{"formula": "Cl-covered Si(001)-2×1", "case": "reaction SiH2(g) + Cl* → SiH2Cl* (insertion in a surface bond) at a surface Ge atom next to Si, 2.36 nm² cell", "xc": "r2SCAN+rVV10", "Si-Ge distance at the transition state (a bond that the reaction forms) [Å]": 2.92, "Si-Cl distance at the transition state (a bond that the reaction forms) [Å]": 2.34, "Ge-Cl distance at the transition state (a bond that the reaction breaks) [Å]": 2.32, "lower bound on the transition state's imaginary frequency [cm-1]": 72}